Computed values

[r2SCAN+D3(BJ)] Li3LaAs2 (P-3m1), (10-10) surface, 14.9 Å film: ionization potential (IP) = 4.1 eV
[r2SCAN+D3(BJ)-ATM] ordered In0.5Al0.5Cl3, 2D slab: ionization potential (IP) = 8.4 eV
[HSE06 hybrid DFT] Sn2HfS6, 2D slab: ionization potential (IP) = 7.6 eV
[r2SCAN meta-GGA] Ca4N2ClI (R-3m), (11-20) surface, 9.2 Å film: ionization potential (IP) = 3.3 eV
[HSE06 hybrid DFT] SrGeF (#166), (11-20) surface plane, t_film = 8.1 Å: ionization potential (IP) = 3.4 eV
[vdW-DF3-opt2] MgCaSrAsSb (#36), (100) surface plane, t_film = 9.0 Å: ionization potential (IP) = 3.9 eV
[SOGGA] In2AlAs3 (C2), (100) surface, 6.3 Å film: ionization potential (IP) = 5.0 eV
[HSE03] PdSe6I2 (P-1), sheet, 3 layers: ionization potential (IP) = 6.1 eV